Computed values

We ran MS-PBEl on ScPt5Si (No. 123) and found that its computed bandgap is 0.00 eV.

When AgInSiSe4 (No. 82) is calculated with PBEsol, the computed bandgap is 1.15 eV.